DFT results

With r²SCAN+rVV10, we obtain for a C-for-N substitution (site 6 of 8) in ordered Ge0.5Si2.5N4 (Pm, No. 6) (substituted fraction x = 1/24) a substitutional energy of 3.55 eV.

Calculations on a Pb-for-Ga substitution in zinc blende GaSb (substituted fraction x = 1/16) with DFT-PBEsol (remark: doubtful) yield a substitutional energy of 0.92 eV.

Calculations on a Se-for-Sb substitution (site 3 of 6) in ordered In0.5Al0.5Sb (P3m1, No. 156) (substituted fraction x = 1/18) with DFT-PBE (remark: doubtful: it includes the strain energy of another functional's geometry) yield a substitutional energy of -0.40 eV.

Calculations on B substituting for Si (site 2 of 2) in SnSi2N4 (P21/m) (1 in 8) with PBEsol+D3(BJ) (remark: doubtful: it includes the strain energy of another functional's geometry) yield a substitutional energy of 2.68 eV.

With PET-OMat-S (machine-learned potential), we obtain for a Se-for-S substitution in B1 PbS (substituted fraction x = 1/16) a substitutional energy of 0.03 eV.

With DFT-PBEsol, we obtain for an Ag-for-Zn substitution (site 1 of 4) in MgBeZn4Se6 (P3m1, No. 156) (substituted fraction x = 1/12) a substitutional energy of 1.89 eV.

Calculations on a Bi-for-Sb substitution in SrAg4Sb2 (R-3m, No. 166) (substituted fraction x = 1/8) with DFT (LDA) (remark: doubtful: it includes the strain energy of another functional's geometry) yield a substitutional energy of 0.37 eV.

Calculations on a Sb-for-Nb substitution in TaNbCN (R3m, No. 160) (substituted fraction x = 1/7) with MACE-MPA-0 (machine-learned potential) yield a substitutional energy of 5.04 eV.

With DFT (LDA), we obtain for a B-for-C substitution in Zr2CS MAX phase (substituted fraction x = 1/8) (remark: doubtful: it includes the strain energy of another functional's geometry) a substitutional energy of 0.62 eV.

With MACE-MPA-0+D3(BJ) (machine-learned potential), we obtain for a Pb-for-Al substitution (site 2 of 2) in In3Al2NAs4 (Cm, No. 8) (substituted fraction x = 1/6) a substitutional energy of 1.67 eV.

With DFT-PBEsol, we obtain for a F-for-O substitution in a sheet of CdH2O2 (substituted fraction x = 1/14) a substitutional energy of 0.77 eV.

With WC, we obtain for a Pb-for-Mo substitution in ordered W0.5Mo0.5Si2 (Fddd, No. 70) (substituted fraction x = 1/4) (remark: doubtful: it includes the strain energy of another functional's geometry) a substitutional energy of 7.69 eV.

Calculations on a Zr-for-K substitution in KBi2 (I4_1/amd, No. 141) (doped at 1 in 8, biaxially strained by +3.6% in the (001) plane) with DFT-PBEsol (remark: doubtful) yield a substitutional energy of 2.30 eV.

Calculations on P substituting for O (next to 1 Si) in sillimanite (Al2SiO5) (Pnma) (1 in 20) with DFT (LDA) (remark: doubtful: it includes the strain energy of another functional's geometry) yield a substitutional energy of 9.10 eV.

Calculations on a P-for-Se substitution in SnSSe (P2/m, No. 10) (substituted fraction x = 1/8) with r²SCAN+D3(BJ) yield a substitutional energy of 2.05 eV.

With DFT-PBEsol, we obtain for an Al-for-Hg substitution in defect chalcopyrite HgIn2Se4 (substituted fraction x = 1/5) a substitutional energy of -0.65 eV.